| formula | symmetry | system | theory | remark | surface energy [J/m^2] |
|---|---|---|---|---|---|
| K4MgCdSn2 | P-6m2 | (11-20) surface, 5.2 Å film | PET-MAD-S 1.6 (machine-learned potential) | - | 0.25 |
| TlCdSbBr6 | P312 | (11-20) surface, 7.1 Å film | r2SCAN | - | 0.09 |
| RbK2H2F | I4/mmm | (001) surface, 8.4 Å film | LDA | doubtful: it includes the strain energy of another functional's geometry | 0.21 |
| Sc5GeS5(010) surface | C2/m, no. 12 | 7.8 Å slab | HSE06 | doubtful: it includes the strain energy of another functional's geometry | 0.60 |
| Hf2GaN | P63/mmc | (10-10) surface, 11.0 Å film | rev-vdW-DF2 | doubtful: it includes the strain energy of another functional's geometry | 2.62 |
| MnGe(10-10) surface | P6/mmm, no. 191 | 7.2 Å slab | HISS | doubtful: it includes the strain energy of another functional's geometry | 0.51 |
| In3Sn(111) surface | Pm-3m, no. 221 | 10.8 Å slab | r2SCAN | - | 0.36 |
| SrIn2I4(100) surface | C2/m, no. 12 | 18.2 Å slab | HSE06 | - | 0.03 |
| La4N2O | R-3m | (11-20) surface, 5.4 Å film | MACE-MPA-0 (machine-learned potential) | - | 0.75 |
| Co4Cu3(11-20) surface | R-3m, no. 166 | 4.9 Å slab | MEAM (force field) | - | 1.78 |
| Co2Pd3Ni4 | C2/m | (001) surface, 16.5 Å film | PET-OMat-S (machine-learned potential) | - | 1.94 |
| Rh2Ga5 | C2/c | (001) surface, 10.7 Å film | PBEsol | - | 1.35 |
| ZrTaW2C4(010) surface | P2_1/m, no. 11 | 7.8 Å slab | r2SCAN+D3(BJ)+SOC | doubtful: it includes the strain energy of another functional's geometry | 3.49 |
| Sc5Se4S | Immm | (010) surface, 5.3 Å film | HSE12s | doubtful: it includes the strain energy of another functional's geometry | 0.32 |
| GaGe2Bi | I-42d | (110) surface, 10.6 Å film | HSE06 | doubtful: it includes the strain energy of another functional's geometry | 0.65 |
| CoPt4(110) surface | I4/m, no. 87 | 8.6 Å slab | PET-OMat-S (machine-learned potential) | - | 2.48 |
| MnNiP(100) surface | P4/nmm, no. 129 | 8.4 Å slab | LDA | doubtful: it includes the strain energy of another functional's geometry | 1.71 |
| Ba2HfS2Se2 | I4/mmm | (100) surface, 12.3 Å film | r2SCAN+rVV10 | - | 0.70 |
| YCo2Ga2 | I4/mmm | (100) surface, 4.0 Å film | HSEsol | doubtful: it includes the strain energy of another functional's geometry | 1.32 |
| TiAu2Zn2 | Cmcm | (001) surface, 4.3 Å film | HSE06 | doubtful: it includes the strain energy of another functional's geometry | 1.09 |
| PdNiSn(001) surface | P2_1/m, no. 11 | 12.4 Å slab | r2SCAN | - | 0.85 |
| VWSn(101) surface | I4/mmm, no. 139 | 12.5 Å slab | HSE06 | doubtful: it includes the strain energy of another functional's geometry | 2.12 |
| BiSb3Se6(100) surface | P2_1/m, no. 11 | 11.4 Å slab | MACE-MPA-0 (machine-learned potential) | - | 0.14 |
| TiCu2(10-10) surface | P6/mmm, no. 191 | 14.5 Å slab | PBEsol | - | 2.37 |
| MgRh2Ni(100) surface | I-4m2, no. 119 | 3.7 Å slab | r2SCAN | - | 1.71 |
| Ni2GaS3(010) surface | Cc, no. 9 | 10.8 Å slab | MACE-MPA-0 (machine-learned potential) | - | 0.48 |
| B2 HfRu | Pm-3m | (110) surface, 9.1 Å film | r2SCAN | - | 2.57 |
| Sn2Si5C | Cm | (010) surface, 7.7 Å film | PBEsol | - | 1.18 |
| Fe2Pt4Pd3(100) surface | C2/m, no. 12 | 8.2 Å slab | SevenNet-0 (machine-learned potential) | - | 1.66 |
| Pt2NiCu5(11-20) surface | R3m, no. 160 | 6.6 Å slab | optB88-vdW | doubtful: it includes the strain energy of another functional's geometry | 2.13 |
| Ru3Ir | P-6m2 | (11-20) surface, 6.7 Å film | PET-OMat-S (machine-learned potential) | - | 3.21 |
| IrGaAl4 | I41/amd | (010) surface, 8.4 Å film | r2SCAN | - | 1.44 |